{"compound": "monoclinic Al4SiO8", "space_group": "C2/m", "method": "r2SCAN", "average volume per atom [Å^3/atom]": 9.5}
{"compound": "zircon-type YAsO4", "space_group": "I41/amd", "system": "temperature: 300, grain: 20, mass of: As, mass: 28.1", "method": "Boltzmann equation in r²SCAN, with As's mass set to 28.1", "directionally averaged κ_L at room temperature from the r2SCAN phonon BTE with one element's mass altered [W/m·K]": 13.49, "lattice thermal conductivity along the most conductive direction at room temperature (BTE, r2SCAN, atomic mass of one element changed) [W/m·K]": 16.71, "minimum over directions of the lattice thermal conductivity κ_l at room temperature from r2SCAN Boltzmann transport with mass substitution on one element [W/m·K]": 11.87, "ratio of κ_ph along the most conductive direction to that along the least conductive at room temperature with one element assigned a different mass (Boltzmann transport, r²SCAN meta-GGA)": 1.41, "mean phonon thermal conductivity of the isotopically pure crystal at room temperature from the Boltzmann transport equation in r2SCAN, with the mass of one element altered [W/m·K]": 13.50, "average frequency-normalised phonon broadening at room temperature from Boltzmann transport in r2SCAN with a modified mass for one element [%]": 1.39}
{"compound": "tetragonal RaSrTi2O6", "space_group": "P4/mmm", "method": "r²SCANh, of the electrons alone, at long wavelengths", "birefringence δ": 0.004, "RI": 2.344}
{"compound": "orthorhombic RbY(SeO3)2", "space_group": "Pnma", "method": "r2SCAN", "B_0 [GPa]": 29}
{"compound": "orthorhombic RuSi2", "space_group": "Cmce", "expt.": "RuSi2 (phase not stated): formation enthalpy -16 kcal/mol (298 K)", "method": "r2SCAN", "formation energy from the elements [eV/atom]": -0.57}
{"compound": "tetragonal Rh4Zn3Ge", "space_group": "P4/mmm", "method": "r²SCAN, harmonic", "RMS displacement of Zn along one axis at 298 K (r2SCAN) [Å]": 0.07}
{"compound": "CsAsCl4", "space_group": "Pbcm", "method": "r2SCAN", "formation energy from the elements [eV/atom]": -1.34}
{"compound": "monoclinic Ag3ZnIn", "space_group": "P21/m", "method": "phonons alone in r²SCAN, at 300 K", "electron MFP at room temperature from r²SCAN [nm]": 15.5}